Zr6CoGa2 (P-62m, no. 189), Ta-for-Zr substitution (Ta(Zr)) (14-fold site), 16.7% Ta doping by MS-B86bl -> density of states within about 0.4 eV of the Fermi level 1.010 states/eV per atom
AuCu3Al2 (I4_1/amd, no. 141) by HSE12s -> calculated band gap 0.00 eV
Mg4Cd4S4TeSe3 (I4/mmm, no. 139) by DFT-r2SCAN -> density 5.056 g/cm³, mean distance to the nearest neighbour 2.748 Å, lattice constant a 7.852 Å, lattice constant c 11.08 Å, mean distance from Se to its 6 nearest neighbours 2.755 Å, mean distance from Te to its 6 nearest neighbours 2.832 Å
La4CoBi2 (100) (I4/mmm, no. 139), 9.9 Å thick layer by DFT-HSE06 -> work function 2.85 eV
La6BiSb3Te2 (P-1) by DFT-HSE06 -> density of states within about 0.4 eV of the Fermi level 0.309 states/eV per atom
CaLaIrCu (Amm2, no. 38) by DFT-HSE06 -> density of states within about 0.2 eV of the Fermi level 0.465 states/eV per atom, mean Fermi velocity 4.935 10⁵ m/s
Fe3Ni2Cu (C2) by DFT-HSE06 -> density of states within about 0.4 eV of the Fermi level 0.311 states/eV per atom, spin polarisation near the Fermi level -33.28 %, largest spin moment on one atom 3.273 μB
Y3Co2Al9 (C2/m), neutral Co-on-Y antisite (17-fold site), 28-atom cell by TM -> density of states within about 0.4 eV of the Fermi level 0.574 states/eV per atom